compound & space group & measured & method & result \\
\hline
monoclinic Mg(OH)F & P2_1/m & - & vdW-DF3-opt2 & calculated difference between the minimum direct gap and the fundamental band gap of the freestanding monolayer 0.00 eV; isolated-layer ionization energy IE (work function if metallic) 6.35 eV; vacuum-level shift from one side of a freestanding layer to the other 0.00 eV; calculated band gap increase from bulk to freestanding monolayer -0.23 eV; areal magnetization of an isolated monolayer 0 μB per nm² \\
hexagonal La3AgSiS7 & P6_3 & - & HSE06 & calculated band-gap energy 2.79 eV \\
tetragonal La2Rh2CdH5 & P4/mbm & - & r²SCAN+D4 & magnetization M 0.00 μ_B/atom \\
monoclinic Cs2AuICl6 & C2/m & - & r2SCAN & ΔH_f -1.23 eV/atom \\
hexagonal Os2B3 & P6_3/mmc & density = 14.48 g/cm³ (hexagonal, theoretical density) & PBE & density 14.18 g/cm³; energy relative to competing phases -30 meV/atom; cohesive energy per atom 7.36 eV/atom; electronic DOS g(E_F) 0.19 per eV per atom \\
Ca2Zn2P2Te & P63/mmc & - & HSE06 & calculated band-gap energy 1.37 eV \\
orthorhombic CsNiFeF6 & Imma & - & r²SCAN+U & mean atomic volume 15.5 Å3/atom \\
CsMg4P3 & P4/mmm & - & HSEsol & magnetization M 0.00 μ_B/atom \\